Computed values

| compound | case | theory | remark | result |
|---|---|---|---|---|
| V_O at the 180° domain wall parallel to (010) in the polar orthorhombic Pca2₁ phase of HfO2 | defect of charge +1 at the 4-coordinated O site (0.25, 0.25, 0.25) in paraelectric parent coordinates, one per 53 Å² of wall, tetragonal pattern unreversed, polar layers unshifted, oxygen staying within its cation tetrahedron as the wall advances | LDA on r2SCAN+rVV10 geometries | not checked against measurements; uncorrected for its images' field, which can attract the wall; may be far too low, as this method favours a form midway through the step | barrier to the wall stepping through the defect in the more favorable direction 0.039 eV; Ea for the wall step through the defect, harder direction 0.418 eV |
| (101)-oriented alpha-cristobalite SiO2 with 4.9 Q3 Si-OH surface sites per nm² | band of the bend of OH bonded to Hf (the lower in wavenumber of 2 such; one mode per cell) at the reacting site after the step O-Hf(NEtMe)(OH)2* + H2O → O-Hf(OH)3* + HNEtMe (earlier: Hf(NEtMe)4 binds at O-H and loses NEtMe as HNEtMe, then H2O replaces the grafted group's NEtMe with OH, releasing HNEtMe (twice)), 1.6 nm² per periodic cell | r2SCAN+rVV10 | the product may have lower forms; less sure, as it couples to atoms that were held | band composition (share of the assigned motion) 74 % |